Simulation summary

DFT-r2SCAN predicts that Ac3NS3 in R3c has an average volume per atom of 26.9 Å³ per atom.
DFT-r2SCAN gives Co2AlB2 in Cmmm an average volume per atom of 8.8 Å³ per atom.